DFT results

Zr₂CN (R-3m, No. 166), substitutional S on the N site (S_N), 1 out of 7 by LDA (remark: doubtful: it includes the strain energy of another functional's geometry) -> ΔE_sub 1.89 eV
indium gallium zinc oxide (InGaZnO₄) (R3m, No. 160), substitutional Sn on the Ga site (Sn_Ga), 1 out of 4 by r²SCAN (remark: doubtful: it includes the strain energy of another functional's geometry) -> ΔE_sub 2.36 eV
yttrium scandium gallium nitride (Y₂ScGaN₄) (R3m, No. 160), substitutional Sn on the Ga site (Sn_Ga), 1 out of 4 by PBE (remark: doubtful: it includes the strain energy of another functional's geometry) -> ΔE_sub 0.91 eV
hafnium titanium vanadium nitride (Hf₂TiVN₄) (P2/m, No. 10), substitutional Sn on the vanadium site (Sn_V), 1 out of 4 by MACE-MPA-0 (machine-learned potential) -> ΔE_sub 4.77 eV
vanadium molybdenum nitride (VMoN₂) (P6₃/mmc, No. 194), substitutional Co on the vanadium site (Co_V), 1 out of 8 by r2SCAN+rVV10 (remark: doubtful) -> ΔE_sub 4.07 eV
ZnI2, Br substituting for I in a sheet, 1 in 24 by LDA (remark: doubtful: it includes the strain energy of another functional's geometry) -> ΔE_sub -0.35 eV
niobium tungsten aluminum carbide (NbWAlC) (P-6m2, No. 187), substitutional N on the C site (N_C), 1 out of 8 by PBE -> ΔE_sub -0.04 eV
Mg-Sc-Cd-Al compound MgSc₄CdAl₂ (R-3m, No. 166), substitutional In on the Mg site (In_Mg), 1 out of 4 by PET-MAD-S 1.6 (machine-learned potential) -> ΔE_sub -0.76 eV
cadmium scandium oxide (CdSc₂O₄) (R3m, No. 160), substitutional In on the Cd site (In_Cd) (4-fold site), 1 out of 4 by RPBE (remark: doubtful: it includes the strain energy of another functional's geometry) -> ΔE_sub 0.68 eV
scandium aluminum nitride (Sc₅AlN₆) (C2/m, No. 12), substitutional Se on the N site (Se_N) (next to 6 Sc), 1 out of 12 by LDA (remark: doubtful: it includes the strain energy of another functional's geometry) -> ΔE_sub 3.87 eV
Ga₆AsSb₅ (Cm, No. 8), substitutional Al on the Ga site (Al_Ga) (site 6 of 6), 1 out of 18 by r²SCAN -> ΔE_sub -0.06 eV
scandium aluminum nitride (Sc₂AlN₃) (Immm, No. 71), substitutional Pb on the Sc site (Pb_Sc), 1 out of 10 by LDA (remark: doubtful: it includes the strain energy of another functional's geometry) -> ΔE_sub 7.96 eV
W2SSe3 (P3m1), Bi substituting for W (next to 3 S and 3 Se), 1 in 8 by PBE+D3(BJ) -> ΔE_sub 5.08 eV
silver copper gallium selenide (AgCuGa₂Se₄) (I-4, No. 82), substitutional Zn on the Ag site (Zn_Ag), 1 out of 4 by MACE-MPA-0 (machine-learned potential) -> ΔE_sub -0.56 eV
GaIn₃Se₃S (P3m1, No. 156), substitutional Si on the Ga site (Si_Ga), 1 out of 4 by LDA (remark: doubtful: it includes the strain energy of another functional's geometry) -> ΔE_sub 1.49 eV
cesium sulfide (Cs₂S₃) (Cc, No. 9), substitutional Se on the S site (Se_S) (4-fold site), 1 out of 18 by PBE+D3 (remark: doubtful: it includes the strain energy of another functional's geometry) -> ΔE_sub 0.07 eV
HgZn5SeTe5 (P3m1), Ga substituting for Zn (site 2 of 5), 1 in 15 by PBEsol (remark: doubtful) -> ΔE_sub 0.71 eV
YRu3B2 (P6/mmm), Hf substituting for Y, 1 in 6 by LDA (remark: doubtful: it includes the strain energy of another functional's geometry) -> ΔE_sub 0.19 eV
magnesium tin lead oxide (Mg₆SnPbO₂) (I4/mmm, No. 139), substitutional S on the O site (S_O), 1 out of 6 by PBE (remark: doubtful) -> ΔE_sub 2.99 eV
WTaS₂Se₂ (P-6m2, No. 187), substitutional Sc on the Ta site (Sc_Ta), 1 out of 4 by PBE+D3(BJ) -> ΔE_sub -0.42 eV
mercury zinc telluride (Hg₂ZnTe₃) (Cm, No. 8), substitutional Cd on the Zn site (Cd_Zn), 1 out of 5 by PBE -> ΔE_sub 0.00 eV
orthorhombic SnCa₂, substitutional Y on the Ca site (Y_Ca) (4-fold site), 1 out of 16 by SevenNet-l3i5 (machine-learned potential) -> ΔE_sub 0.11 eV
Sn2Si3C2Ge3 (Cm), Ga substituting for Sn (3-fold site), 1 in 6 by RPBE (remark: doubtful: it includes the strain energy of another functional's geometry) -> ΔE_sub -0.57 eV
zinc selenide (ZnSe) (Imm2, No. 44), substitutional P on the Se site (P_Se), doped at 1 in 16, biaxially strained by -0.75% in the (110) plane by PBEsol -> ΔE_sub 1.76 eV
chalcopyrite AgInS2 (I-42d), Hg substituting for Ag, 1 in 8 by PBEsol -> ΔE_sub 0.70 eV
Al₂PAs (P3m1, No. 156), substitutional Te on the As site (Te_As), 1 out of 9 by PBE (remark: doubtful) -> ΔE_sub 1.30 eV
Al₂SeS (P-6m2, No. 187), substitutional P on the S site (P_S), 1 out of 8 by PBE+D3(BJ) -> ΔE_sub 2.13 eV
Bi₂TeI (R-3m, No. 166), substitutional As on the Te site (As_Te), 1 out of 8 by PBE+D3(BJ) (remark: doubtful) -> ΔE_sub 0.50 eV
AlGa₅P₄As₂ (P3m1, No. 156), substitutional Zn on the Ga site (Zn_Ga) (site 3 of 5), 1 out of 15 by LDA (remark: doubtful) -> ΔE_sub 0.72 eV
CuZrSiAs (P4/nmm, No. 129), substitutional Ta on the Zr site (Ta_Zr), 1 out of 8 by WC (remark: doubtful: it includes the strain energy of another functional's geometry) -> ΔE_sub 1.64 eV
SiGe (Pm), Al substituting for Si (site 4 of 4), 1 in 16 by PBE -> ΔE_sub 0.47 eV
magnesium zinc oxide (MgZn₃O₄) (Pm, No. 6), substitutional Ni on the Zn site (Ni_Zn) (site 2 of 6), 1 out of 12 by PBE (remark: doubtful: it includes the strain energy of another functional's geometry) -> ΔE_sub 2.10 eV